r2SCAN predicts that interstitial Ge in diamond-cubic Ge in Fd-3m (at the measured lattice, charge 0) (remark: such values missed their lab check; one k-point can split like atoms by about 0.3 eV) has an initial-state E_B(defective) − E_B(pristine) for Ge 2p, averaged over 2 atoms 1.3 Å from the defect center of -0.28 eV, an initial-state E_B(defective) − E_B(pristine) for Ge 2p, averaged over 2 atoms 2.4 Å from the defect center of 0.18 eV, an initial-state E_B(defective) − E_B(pristine) for Ge 2p, averaged over 2 atoms 2.9 Å from the defect center of -0.29 eV, an initial-state E_B(defective) − E_B(pristine) for Ge 2p, averaged over 4 atoms 3.7 Å from the defect center of 0.10 eV, an initial-state E_B(defective) − E_B(pristine) for Ge 2p, averaged over 2 atoms 4.2 Å from the defect center of -0.14 eV and an initial-state E_B(defective) − E_B(pristine) for Ge 2p, averaged over 4 atoms 4.6 Å from the defect center of 0.04 eV.

r2SCAN gives boron at an interstitial site in zinc-blende Si0.5Ge0.5 (ordered alloy phase, net charge +1) (remark: such values missed their lab check; one k-point can split like atoms by about 0.3 eV) an initial-state E_B(defective) − E_B(pristine) for Ge 2p, averaged over 3 atoms 2.2 Å from the defect center of 0.78 eV, an initial-state Ge 2p BE shift vs. pristine bulk (one atom, 3.2 Å from defect center) of 0.46 eV and an initial-state E_B(defective) − E_B(pristine) for Ge 2p, averaged over 3 atoms 3.8 Å from the defect center of 0.36 eV.